An O atom (neighbours Zn at 1.82 Å (which has 3 O), Ga at 1.84 Å (4 O), Zn at 1.94 Å (4 O); 2.92 Å from the defect) at an O vacancy holding one H (charge -1; as H on metal; the missing O was bonded to 1 Ga and 2 Zn; nearest metals Ga at 1.8 Å, Zn at 2.3 Å, Zn at 2.7 Å, In at 3.1 Å and Ga at 3.8 Å) in low-density non-crystalline InGaZnO₄ (mass density 4.75 g/cm³) was studied in r2SCAN ΔSCF (remark: not checked against measurements; a learned potential made the glass; metals trap two of the electrons, and in HSE06 such forms are almost never as stable as charge +1; without the cell's charged background, about 0.2 eV higher per unit of positive charge), where its O 1s XPS binding energy shift vs. the mean over O atoms in the defect-free film equals -0.09 eV.

Within HSE06 ΔSCF on r2SCAN+rVV10 geometries, an O atom (in C6H15O3Ti; bonded to H and Ti; accepting an H bond from O, donating an H bond to O) of the adsorbed product of the step O-Ti(OiPr)3* + H2O → O-Ti(OH)(OiPr)2* + iPrOH (earlier: Ti(OiPr)4 binds at O-H and loses OiPr as iPrOH) on surface-hydroxylated anatase TiO₂(001) (4.7 OH_t/nm²) (coverage 0.78 per nm²) (remark: not checked against measurements; the real surface's full reconstruction is left out; the product may have lower forms) is found to have an O 1s binding energy shift relative to O bonded to 2 H in gas-phase H₂O of -3.08 eV.

A defect pair of interstitial O and a Hf-on-Si substitution (Oᵢ–Hf_Si) in α-quartz silica (P3₂21, no. 154) (charge -2, atom: O with 1 Si at 1.70 Å and 1 Hf at 2.01 Å, part of the defect) was studied in PBEsol ΔSCF on r2SCAN geometries (remark: such values missed their lab check), where its binding-energy shift of the O 1s photoemission peak from its position in the defect-free material equals -4.26 eV.

Within r2SCAN ΔSCF on HSE06 geometries, an O atom (bonded to 2 Si at 1.63 to 1.65 Å with an angle of 135°; 2.7 Å from the defect's centre; 1.2 Å into the amorphous SiO2 from the interface) at a Si dangling bond (backed by three Si, a centre of the Pb family) with N in place of the Si (charge 0; 1.1 Å into the Si from the interface) in a stack of Si(001)–SiO₂ interface model 3 (remark: atoms' shifts narrowly missed their lab check; one small model of the interface) is found to have a XPS binding-energy shift of O 1s from the same atom's defect-free value of 0.20 eV.

Within r2SCAN ΔSCF on r2SCAN+rVV10 geometries, an O atom (bonded to 2 Si of the surface) of reacted O3 (split into O (on Si) and O2 (on Ge and Si)) on (100)-oriented Si₀.₅Ge₀.₅ in the 2×1 dimer reconstruction with one chemisorbed H at every dimer atom (coverage 0.82 per nm²) (remark: not checked against measurements; one random arrangement of the alloy; other products may be lower) is found to have an O 1s binding energy shift relative to O bonded to O in gas-phase O₃ of -5.77 eV, an O 1s core-level shift in the initial-state approximation (referenced to O bonded to O in gas-phase O₃) of -2.87 eV and a screening contribution to the O 1s binding energy shift vs. O bonded to O in gaseous O₃ of -2.90 eV.

Within r2SCAN ΔSCF, a random atom in amorphous In-Zn oxide (In:Zn = 1:1) (defect-free) (remark: not checked against measurements; a learned potential made the glass) is found to have a mean O 1s core-level binding-energy shift over 32 sites (relative to the O mean in the defect-free film) of -0.03 eV, a ΔBE(O 1s) relative to the O mean in the defect-free film (min of 32 sites) of -0.39 eV, an O 1s core-level binding energy shift relative to the O average in the defect-free film (maximum over 32 sites) of 0.49 eV, a 1-standard-deviation spread of the O 1s XPS chemical shift over 32 sites of 0.27 eV, a mean core-level binding-energy shift ΔEB of O 1s (10 sites bonded to 2 In and 2 Zn, zero at the O average of the defect-free film) of 0.16 eV and a mean core-level binding-energy shift ΔEB of O 1s (9 sites bonded to 3 In and 1 Zn, zero at the O average of the defect-free film) of -0.13 eV.

Within HSE06 ΔSCF on r2SCAN geometries, an O atom (neighbours Zn at 1.88 Å (which has 4 O), Zn at 1.95 Å (5 O), In at 2.10 Å (5 O); 2.62 Å from the defect) at interstitial H (charge -1; as H on metal; nearest metals In at 1.8 Å, In at 2.5 Å, In at 2.9 Å, Zn at 3.3 Å and Zn at 3.5 Å) in a-InGaZnO (In:Ga:Zn = 4:1:1) (remark: not checked against measurements; a learned potential made the glass; usually not the lowest form at this charge; includes a lasting rearrangement of the glass; without the cell's charged background, about 0.2 eV higher per unit of positive charge) is found to have an O 1s XPS binding energy shift vs. the mean over O atoms in the defect-free film of -0.56 eV.

Within HSE06 ΔSCF, an O atom (bonded to 3 Al at 1.77 to 1.91 Å; 2.4 Å from the defect's centre; 2.8 Å into the amorphous Al2O3 from the interface at the Ga face (0001) of GaN) at an O vacancy (charge 0; 0.8 Å into the amorphous Al2O3 from the interface at the Ga face (0001) of GaN) in a stack of Al2O3 on GaN(0001) (remark: atoms' shifts narrowly missed their lab check; one small model of the interface; the glass has partly ordered) is found to have a XPS binding-energy shift of O 1s from the same atom's defect-free value of 0.11 eV.

An O atom (of a hydroxyl; neighbours Ga at 1.93 Å (which has 5 O), In at 2.12 Å (5 O); H at 0.993 Å; 0.99 Å from the defect) at interstitial H (charge +1; as a hydroxyl; nearest metals Ga at 2.4 Å, In at 2.6 Å, In at 2.6 Å, In at 2.9 Å and In at 3.2 Å) in amorphous In-Ga oxide (In:Ga = 1:1) was studied in LAK ΔSCF on r2SCAN geometries (remark: a learned potential made the glass; without the cell's charged background, about 0.2 eV higher per unit of positive charge), where its O 1s XPS binding energy shift vs. the mean over O atoms in the defect-free film equals 1.83 eV.

Y on Mg's site in MgO (Fm-3m) (charge +1, atom: O with 5 Mg at 2.05 to 2.16 Å and 1 Y at 2.19 Å, 2.2 Å from the defect) was studied in r2SCAN ΔSCF (remark: such values missed their lab check), where its binding-energy shift of the O 1s photoemission peak from its position in the defect-free material equals 0.61 eV, its initial-state contribution to the O 1s core-level shift relative to the perfect crystal equals 0.79 eV and its final-state relaxation contribution to the O 1s BE shift from the perfect-lattice value equals -0.18 eV.

Within PBEsol ΔSCF on r2SCAN geometries, Ti on Si's site in Si2N2O (Cmc21) (charge 0, atom: O with 1 Si at 1.62 Å and 1 Ti at 1.80 Å, 1.8 Å from the defect) (remark: such values missed their lab check) is found to have a binding-energy shift of the O 1s photoemission peak from its position in the defect-free material of -0.84 eV.

An O atom (bonded to 3 Al at 1.73 to 2.00 Å; 4.0 Å from the defect's centre; 2.6 Å into the amorphous Al2O3 from the interface) at interstitial H (charge -1; 0.3 Å into the amorphous ZrO2 from the interface) in a stack of a-ZrO₂/a-Al₂O₃ stack was studied in HSE06 ΔSCF (remark: atoms' shifts narrowly missed their lab check; one small model of the interface), where its XPS binding-energy shift of O 1s from the same atom's defect-free value equals -0.22 eV.